* BaCu<sub>2</sub>SnS<sub>3</sub>Se (P1): PET-MAD-S 1.6 (machine-learned potential) V/N 25 Å3/atom
* Li<sub>3</sub>NbO<sub>4</sub> (Imm2): GGA-PBEsol computed direct band gap 3.490 eV
* CsAuS (Cmcm): r²SCAN min. optical phonon freq. at Γ (imag. as negative) 26.43 cm^-1, mean electronic dielectric constant ε<sub>∞</sub> 4.099, orientationally averaged refractive index in the long-wavelength limit 2.025
* FrLuTe<sub>2</sub> (P6<sub>3</sub>/mmc): r2SCAN+SOC conduction-band effective mass 0.44 m0
* InAl<sub>2</sub>AsP<sub>2</sub> (P3m1): GGA-PBEsol stiffness matrix element C13 40.98 GPa, stiffness matrix element C33 142.9 GPa, stiffness matrix element C44 33.27 GPa, ν<sub>H</sub> 0.282, estimated Vickers hardness (empirical correlation) 5.754 GPa, aggregate compressional wave velocity V<sub>P</sub> 5.817 km s⁻¹
* ZrTa<sub>2</sub>Ru<sub>3</sub> (P4/mmm): r2SCAN+SOC computed E<sub>g</sub> 0.0 eV
* LaCu<sub>4</sub>In<sub>2</sub> (I4/mmm): GGA-PBEsol N(E) within ~0.2 eV of E<sub>F</sub> 0.354 states/eV per atom
* GeAsSe (Pnna), +3% biaxial strain in the (001) plane: HSE06+D3(BJ) computed direct band gap 2.068 eV
* In<sub>2</sub>AlNP<sub>2</sub> (I-4m2): HSE ΔH<sub>f</sub> -0.2 eV atom⁻¹
* AlB<sub>2</sub>P<sub>2</sub>Sb (P3m1): HSE computed direct band gap 1.327 eV
* PtPbS (Pca2<sub>1</sub>), with the lattice vectors of PtSnS: LDA computed E<sub>g</sub> 0.0 eV
* ordered CsBa<sub>0.5</sub>Sr<sub>0.5</sub>F<sub>3</sub> (Fm-3m): MS1 (remark: doubtful) harmonic mean of the directional hole effective masses 1.590 m0